DFT results

Ca6VO8 (space group Fm-3m) by rev-vdW-DF2+U => spin polarisation near the Fermi level 100 %, largest spin moment on one atom 1.070 μB
Cd1 Mg1 Pd9 Ta1 (space group I4/mmm) by MACE-MPA-0 (machine-learned potential) => volume 16.0 Å³ per atom
2H-tantalum disulfide by vdW-DF3-opt1 => density of states within about 0.4 eV of the Fermi level 0.655 states/eV per atom
hexagonal potassium bismuthide (space group P6₃/mmc), (0001)-oriented surface, 16.3 Å thick by LDA => electron affinity 1.56 eV